{"formula": "Pt(110)/CsPbF3(110) interface", "xc": "r2SCAN+rVV10", "remark": "this method failed a lab check: work of separation", "work of separation [J/m²]": 0.893}